Simulation summary

Formula & Symmetry & Functional & Result \\
\hline
Sn$_{6}$CuSr$_{2}$ & Amm2 & r²SCAN & ε″ (interband, 0.5 eV) 67; ε″ (interband, 0.75 eV) 30; ε″ (interband, 1 eV) 34; ε″ (interband, 1.25 eV) 26; ε″ (interband, 1.5 eV) 19; ε″ (interband, 2 eV) 17 \\
AgRu$_{3}$Y$_{4}$ & P4/mmm & r²SCAN & ε″ (interband, 3 eV) 11; ε″ (interband, 5 eV) 8.7 \\
CoSc$_{2}$P & P2$_{1}$/m & r²SCAN & ε″ (interband, 0.5 eV) 32; ε″ (interband, 0.75 eV) 32; ε″ (interband, 1 eV) 29; ε″ (interband, 1.25 eV) 29; ε″ (interband, 1.5 eV) 28; ε″ (interband, 2 eV) 23 \\
ScHfIrPd & F-43m & r²SCAN & ε″ (interband, 0.5 eV) 44; ε″ (interband, 0.75 eV) 45; ε″ (interband, 1 eV) 43; ε″ (interband, 1.25 eV) 22; ε″ (interband, 1.5 eV) 15; ε″ (interband, 2 eV) 8.3 \\
In$_{3}$Pt$_{4}$Mg$_{2}$ & Cmce & r²SCAN & ε″ (interband, 3 eV) 9.2; ε″ (interband, 5 eV) 5.9 \\
Ba3Cu2In9 & Immm & r²SCAN & ε″ (interband, 3 eV) 12; ε″ (interband, 5 eV) 4.4 \\
Mo$_{3}$W$_{4}$Nb & Pmmm & r²SCAN & ε″ (interband, 0.5 eV) 34; ε″ (interband, 0.75 eV) 26; ε″ (interband, 1 eV) 27; ε″ (interband, 1.25 eV) 30; ε″ (interband, 1.5 eV) 31; ε″ (interband, 2 eV) 26 \\
AgCu$_{7}$ & C2/m & r²SCAN & ε″ (interband, 0.5 eV) 11; ε″ (interband, 0.75 eV) 2.9; ε″ (interband, 1 eV) 1.3; ε″ (interband, 1.25 eV) 0.64; ε″ (interband, 1.5 eV) 0.43; ε″ (interband, 2 eV) 6.9 \\
Ca3Cu2Ga7 & R-3m & r²SCAN & ε″ (interband, 3 eV) 13; ε″ (interband, 5 eV) 6.0 \\
Pt$_{5}$MgSi & P4/mmm & r²SCAN & ε″ (interband, 0.5 eV) 31; ε″ (interband, 0.75 eV) 40; ε″ (interband, 1 eV) 35; ε″ (interband, 1.25 eV) 30; ε″ (interband, 1.5 eV) 31; ε″ (interband, 2 eV) 23 \\
Zn$_{5}$NiY$_{6}$ & Cmmm & r²SCAN & ε″ (interband, 3 eV) 12; ε″ (interband, 5 eV) 5.0 \\
PtAu5 & Cmmm & r²SCAN & ε″ (interband, 0.5 eV) 44; ε″ (interband, 0.75 eV) 24; ε″ (interband, 1 eV) 22; ε″ (interband, 1.25 eV) 15; ε″ (interband, 1.5 eV) 15; ε″ (interband, 2 eV) 12 \\
Rh$_{2}$Eu$_{3}$B$_{2}$N$_{3}$ & I4/mmm & r²SCAN & ε″ (interband, 0.5 eV) 31; ε″ (interband, 0.75 eV) 19; ε″ (interband, 1 eV) 12; ε″ (interband, 1.25 eV) 10; ε″ (interband, 1.5 eV) 11; ε″ (interband, 2 eV) 11 \\
InAu$_{2}$Ca$_{2}$ & Immm & r²SCAN & ε″ (interband, 0.5 eV) 71; ε″ (interband, 0.75 eV) 63; ε″ (interband, 1 eV) 52; ε″ (interband, 1.25 eV) 34; ε″ (interband, 1.5 eV) 21; ε″ (interband, 2 eV) 7.0 \\
In$_{2}$Rh$_{2}$Ca & P4/mbm & r²SCAN & ε″ (interband, 0.5 eV) 30; ε″ (interband, 0.75 eV) 21; ε″ (interband, 1 eV) 16; ε″ (interband, 1.25 eV) 21; ε″ (interband, 1.5 eV) 24; ε″ (interband, 2 eV) 13 \\
Zn$_{9}$Rh$_{2}$La & I4$_{1}$/amd & r²SCAN & ε″ (interband, 3 eV) 12; ε″ (interband, 5 eV) 5.8 \\
PtPd$_{2}$Mg$_{3}$La$_{3}$ & P$\bar{6}$2m & r²SCAN & ε″ (interband, 3 eV) 9.0; ε″ (interband, 5 eV) 5.5 \\
GaCu$_{2}$Y$_{2}$ & C2/c & r²SCAN & ε″ (interband, 0.5 eV) 76; ε″ (interband, 0.75 eV) 59; ε″ (interband, 1 eV) 52; ε″ (interband, 1.25 eV) 36; ε″ (interband, 1.5 eV) 25; ε″ (interband, 2 eV) 15 \\
Bi$_{4}$Y$_{3}$La & Cmmm & r2SCAN+rVV10 & ε″ (interband, 0.5 eV) 2.8; ε″ (interband, 0.75 eV) 1.8; ε″ (interband, 1 eV) 12; ε″ (interband, 1.25 eV) 16; ε″ (interband, 1.5 eV) 14; ε″ (interband, 2 eV) 13 \\
TiNi$_{3}$Te$_{4}$ & P$\bar{4}$3m & r²SCAN & ε″ (interband, 3 eV) 10; ε″ (interband, 5 eV) 8.0 \\
ordered Hf$_{0.75}$Ti$_{0.25}$ & Imm2 & r²SCAN & ε″ (interband, 3 eV) 17; ε″ (interband, 5 eV) 8.3 \\
Bi$_{2}$Y$_{4}$AsTe & P2/m & r2SCAN+rVV10 & ε″ (interband, 3 eV) 12; ε″ (interband, 5 eV) 9.8 \\
Sc$_{5}$Si$_{2}$Bi$_{2}$ & Cmce & r²SCAN & ε″ (interband, 3 eV) 12; ε″ (interband, 5 eV) 11 \\
cubic WNaO$_{3}$ & - & r2SCAN+U & ε″ (interband, 0.5 eV) 2.3; ε″ (interband, 0.75 eV) 22; ε″ (interband, 1 eV) 34; ε″ (interband, 1.25 eV) 9.8; ε″ (interband, 1.5 eV) 3.9; ε″ (interband, 2 eV) 1.2 \\
InAgPdTi & F$\bar{4}$3m & r²SCAN & ε″ (interband, 3 eV) 16; ε″ (interband, 5 eV) 7.4 \\
Mg$_{2}$YGe & P4/mmm & r²SCAN & ε″ (interband, 3 eV) 12; ε″ (interband, 5 eV) 7.2 \\
CaLaSn & P4/nmm & r²SCAN & ε″ (interband, 3 eV) 11; ε″ (interband, 5 eV) 5.9 \\
BiIn$_{2}$Hg & Fm$\bar{3}$m & r2SCAN+rVV10 & ε″ (interband, 3 eV) 16; ε″ (interband, 5 eV) 2.0 \\
Ag$_{4}$Rb$_{3}$Br$_{9}$ & R$\bar{3}$m & r2SCAN+rVV10 & ε″ (interband, 0.5 eV) 25; ε″ (interband, 0.75 eV) 7.7; ε″ (interband, 1 eV) 6.2; ε″ (interband, 1.25 eV) 1.4; ε″ (interband, 1.5 eV) 1.0; ε″ (interband, 2 eV) 0.53 \\
Ga$_{6}$Ni$_{5}$ & Immm & r²SCAN & ε″ (interband, 0.5 eV) 116; ε″ (interband, 0.75 eV) 53; ε″ (interband, 1 eV) 27; ε″ (interband, 1.25 eV) 15; ε″ (interband, 1.5 eV) 10; ε″ (interband, 2 eV) 13 \\
ZrSiAs & Pnma & r²SCAN & ε″ (interband, 3 eV) 21; ε″ (interband, 5 eV) 15 \\
PdNi$_{3}$Ti$_{8}$ & P4/mmm & r²SCAN & ε″ (interband, 0.5 eV) 54; ε″ (interband, 0.75 eV) 46; ε″ (interband, 1 eV) 38; ε″ (interband, 1.25 eV) 40; ε″ (interband, 1.5 eV) 37; ε″ (interband, 2 eV) 24 \\